Computed values

| compound | system | theory | remark | result |
|---|---|---|---|---|
| OH-terminated amorphous InGaZnO4 (6.9 OH nm⁻²) | surface O atom (bonded to H and Ga, and to Ga of the adsorbate; 0.3 Å below the adsorbate-free surface's top heavy atom) beside the adsorbed product of the step O-H* + O-GaMe2* → (O)2GaMe* + CH4 (earlier: GaMe3 binds at O-H and loses Me as CH4), surface coverage 0.86 nm⁻² | r2SCAN+rVV10 | one small patch, and a learned potential made the glass; the surface is metastable, as it has a lower form; the product may have lower forms | O–H bond length 0.96 Å; O–Ga bond length 1.88 Å; bond length between surface O and adsorbate Ga 2.06 Å |
| OH-terminated amorphous Al2O3 (7.2 OH nm⁻²) | surface O atom (bonded to H and Al, and to Ti of the adsorbate; 0.7 Å below the adsorbate-free surface's top heavy atom) beside intact adsorbed TiI4, surface coverage 0.90 nm⁻² | r2SCAN+rVV10 | one small patch, and a learned potential made the glass; the surface is metastable, as it has a lower form; partly dissociated, with a bond stretched by over 18%; a bond of the surface opens | O–H bond length 0.96 Å; O–Al bond length 1.83 Å; bond length between surface O and adsorbate Ti 1.97 Å |
| (101) face of alpha-cristobalite SiO2 carrying 4.9 hydroxyls per square nanometre as single silanols | surface O atom (bonded to H and Si, and to Hf of the adsorbate; level with the adsorbate-free surface's top heavy atom) beside the adsorbed product of the step O-Hf(NEtMe)3* + MeNH2 → O-Hf(NHMe)(NEtMe)2* + HNEtMe (earlier: Hf(NEtMe)4 binds at O-H and loses NEtMe as HNEtMe), surface coverage 0.61 nm⁻² | r2SCAN+rVV10 | the product may have lower forms | O–H bond length 0.97 Å; O–Si bond length 1.65 Å; bond length between surface O and adsorbate Hf 2.51 Å |
| hydroxylated monoclinic HfO2(-111) surface (2.3 terminal OH/nm², 2.3 bridging OH/nm²) | surface O atom (bonded to H and Hf, and to Al of the adsorbate; donating an H bond to O; level with the adsorbate-free surface's top heavy atom) beside intact adsorbed AlMe2Cl, surface coverage 0.76 nm⁻² | r2SCAN+rVV10 | - | O–H bond length 0.97 Å; O–Hf bond length 2.15 Å; bond length between surface O and adsorbate Al 1.82 Å; H···O hydrogen-bond length (as donor) 1.89 Å |
| bare TiN (100) substrate | O atom (bonded to H and O; donating an H bond to N) of intact adsorbed H2O2, surface coverage 0.86 nm⁻² | r2SCAN+rVV10 | at best metastable, as a reacted form is lower | O–H bond length 1.00 Å; internuclear distance of the oxygen-oxygen bond 1.46 Å; H···N hydrogen-bond length (as donor) 1.81 Å; z coordinate relative to the highest non-hydrogen atom of the slab without adsorbate 2.7 Å |
| hydroxylated (-111) face of monoclinic-phase ZrO2 bearing 4.5 bridging OH groups per square nanometer | surface O atom (bonded to H and Zr, and to Hf of the adsorbate; 0.9 Å above the adsorbate-free surface's top heavy atom) beside intact adsorbed HfCl4, surface coverage 0.75 nm⁻² | r2SCAN+rVV10 | a bond of the surface opens | O–H bond length 0.96 Å; O–Zr bond length 2.17 Å; bond length between surface O and adsorbate Hf 2.10 Å |
| OH/H-terminated Si(100)-(2×1) (one of each per dimer, all OH on the same side of the dimer row) | surface O atom (bonded to H and Si, and to Zr of the adsorbate; level with the adsorbate-free surface's top heavy atom; one of 2 alike) beside intact adsorbed ZrCl4, surface coverage 0.85 nm⁻² | r2SCAN+rVV10 | - | O–H bond length 0.97 Å; O–Si bond length 1.70 Å; bond length between surface O and adsorbate Zr 2.39 Å |